According to DFT (PBEsol), orthorhombic HfTiBC [Pmc2₁, no. 26] (1 + 1 superlattice) has a mean distance from C to its 2 nearest neighbours of 1.710 Å.